r2SCAN+rVV10 shifted to the HSE06 gap predicts that C₃H₃CuN₂ (space group P2₁/c) has a direct absorption edge (α = 1 μm⁻¹) of 4.10 eV, a computed absorption threshold measured from the band-gap energy of 0.21 eV, a direct absorption edge (α = 10 μm⁻¹) of 4.22 eV, an α_direct at λ = 589 nm of 0.00 per μm and an ideal PCE at 0.5 μm absorber thickness (direct transitions only) of 0.0 %.